We ran r²SCAN+rVV10 on a surface O atom (bonded to 3 Zn; 2.7 Å below the adsorbate-free surface's top heavy atom) beside intact adsorbed SiMe2(NMe2)2 on wurtzite ZnO(10-10) bearing 11.9 F per nm² after fluorination (θ = 0.75 nm⁻²) (remark: the surface is metastable, as it has a lower form; a bond of the surface opens) and found that its minimum O–Zn bond length is 1.87 Å and its O-Zn bond length (max) is 1.91 Å.